Q: What does r2SCAN-D4//ωB97X-D3(BJ) give for the gas-phase dissociative ionization e⁻ + Ga(O)Me → GaMe⁺ + O + 2 e⁻ (remark: not checked against measurements)?
A: The thermochemical threshold at 0 K is 12.31 eV.

Task: estimate the r2SCAN result for Lu2MgGe2 in P4/mbm, No. 127 (crystal structure from r2SCAN).
Answer: average Fermi velocity 5.70 ×10⁵ m/s

Task: estimate the RPA+rSE@PBEsol//r2SCAN+rVV10 result for HF on mono-Cl-terminated Ge(100)-(2×1), both dimer atoms carrying one Cl each (0.78 intact molecules per nm²) (remark: not checked against measurements).
Answer: energy of adsorption, negative when adsorption is favorable -0.42 eV

Task: estimate the optB88-vdW//rev-vdW-DF2 result for the reaction Ru(chd)(CO)3* → Ru(cyclo[CH2CHCHCHCHCH])(CO)3* + H* on Ru/Si-terminated CsCl-type RuSi(110) (chd: 1,3-cyclohexadiene) (remark: the same calculation in rev-vdW-DF2 missed its lab check; the barrier may be too low, as DFT didn't follow the whole path).
Answer: energy barrier for the surface reaction from the adsorbed initial state 0.92 eV and transition-state energy referenced to the vapor-phase reactant 0.19 eV